First-principles data

1. osmium in P6_3/mmc, vacancy-trapped fluorine, equilibrium vacancies, 1 bar F2, compound formation excluded: PBEsol on rescaled r2SCAN geometries (remark: not checked against measurements) base-10 logarithm of the solid solubility of fluorine at 100 °C in atoms per matrix atom -48.3, base-10 logarithm of the solid solubility of fluorine at 400 °C in atoms per matrix atom -28.5, base-10 logarithm of the solid solubility of fluorine at 800 °C in atoms per matrix atom -19.3